First-principles data

Q: What does r2SCAN+rVV10 give for rhombohedral Sn2S3 in #148 (orbitals: S Sn)?
A: The exfoliation energy is 18.7 meV/Å², the S s-projected share of the highest occupied states of the isolated monolayer is 0.00 %, the S p-orbital character of the VBM in the freestanding monolayer is 60 %, the Sn s-projected share of the highest occupied states of the isolated monolayer is 20 %, the Sn p-orbital character of the VBM in the freestanding monolayer is 18 % and the S s contribution to the monolayer conduction band minimum is 3 %.